First-principles data

Crystal & Symmetry & Case & Method & Formation energy from the elements [eV/atom] & observed \\
\hline
orthorhombic MnFe5Al6 & Cmmm, orthorhombic & - & DFT (r2SCAN) & -0.27 & - \\
tetragonal Pd3Pt2 & I4/mmm, tetragonal & - & DFT-PBEsol & -0.03 & - \\
Sc3AsTe3 & Pm-3m & - & r2SCAN+rVV10 & -1.35 & - \\
PuTa2Ru3 & P4/mmm & - & DFT (r2SCAN) & -0.40 & - \\
orthorhombic ordered Mg0.2Zn0.8Se & Cmc2_1, orthorhombic & - & DFT (r2SCAN) & -0.97 & - \\
monoclinic Cu2NiGeO5 & C2/m, monoclinic & - & r2SCAN+U & -1.25 & - \\
baddeleyite-type niobium oxynitride & P2_1/c, monoclinic & - & DFT (r2SCAN) & -2.00 & - \\
Zr3WN6 & I213 & - & DFT (r2SCAN) & -1.39 & - \\
tetragonal Hg4BeS5 & I-4, tetragonal & - & r2SCAN+rVV10 & -0.39 & - \\
TiMn & Pm-3m & no spin & DFT (r2SCAN) & -0.03 & - \\
Ba2AuTaO6 & P21/m & - & DFT (r2SCAN) & -2.48 & - \\
monoclinic Ho2MgGeO6 & P2_1/c, monoclinic & - & DFT (r2SCAN) & -3.18 & - \\
Pt2S3 & R-3m & - & r2SCAN+rVV10 & -0.41 & - \\
orthorhombic K2BeSe2 & Ibam, orthorhombic & - & DFT (r2SCAN) & -1.24 & - \\
nitratine (NaNO3) & R-3c & - & rev-vdW-DF2 & -1.04 & formation enthalpy = -467.85 kJ/mol (298 K) \\
tetragonal YHfSn & P4/nmm, tetragonal & - & DFT (r2SCAN) & -0.63 & - \\